DFT results

| Compound | Space group | Case | Functional | Result |
|---|---|---|---|---|
| VO | Pmmn | double counting: following, kelvin: 600 | r2SCAN+DMFT at 600 K, paramagnetic | PM-state E_gap (DMFT) 2.5 eV; largest screened local moment along one axis from paramagnetic DMFT 2.86 μ_B; max. local √⟨m_z²⟩ (DMFT) 2.94 μ_B |
| cesium nickel oxide (Cs3NiO3) | P-1 | double counting: following, kelvin: 600 | r2SCAN+DMFT at 600 K, paramagnetic | PM-state E_gap (DMFT) 2.7 eV; largest screened local moment along one axis from paramagnetic DMFT 2.61 μ_B; max. local √⟨m_z²⟩ (DMFT) 2.67 μ_B |
| ZrNi4Zn | F-43m | double counting: fixed, kelvin: 600 | PBEsol+DMFT at 600 K with a fixed double counting, paramagnetic | PM-state E_gap (DMFT) 0.0 eV; DFT+DMFT mass enhancement factor 1.40; DMFT-calculated electronic heat capacity coefficient per f.u. 10.2 mJ/(mol K²); largest screened local moment along one axis from paramagnetic DMFT 0.10 μ_B; max. local √⟨m_z²⟩ (DMFT) 1.00 μ_B |